{"formula": "B2O6PbSi", "sg": "R-3, no. 148", "xc": "MACE-MPA-0 (machine-learned potential)", "shear modulus (VRH average) [GPa]": 65.72, "Hill Young's modulus E_H [GPa]": 171.0, "second-order elastic constant C11 [GPa]": 331.8, "second-order elastic constant C12 [GPa]": 83.66, "second-order elastic constant C13 [GPa]": 99.53, "second-order elastic constant C33 [GPa]": 147.6}